First-principles data

r²SCAN on HSE06 geometries run on monoclinic zirconium(IV) oxide (P21/c, no. 14), Cl_O-Va_O pair, charge -2, spin 1/2, on the O site with 4 Zr at a mean 2.21 Å and the O site with 3 Zr at a mean 2.09 Å, about C1 symmetry, nucleus: Zr with 7 O at 2.05 to 2.40 Å, 5.65 Å from the atom with the most spin (remark: hardly checked against measurements for such a metal; the orbital term is left out, and may be large; the isotropic part lacks core polarization; in a test radical the isotropic part was over 25% off the all-electron value) finished: ⁹¹Zr anisotropic hyperfine coupling constant b (A∥ = a + 2b) = 0.68 MHz